Y$_{6}$CoCu$_{5}$ [Immm], (001)-oriented surface, 14.4 Å thin film by HSE12 => density of states within about 0.2 eV of the Fermi level 0.509 states/eV per atom
Hf$_{4}$AuSnN$_{2}$ [P$\bar{6}$m2], (11$\bar{2}$0)-oriented surface, 6.5 Å thin film by hybrid DFT (HSE06) => work function 3.68 eV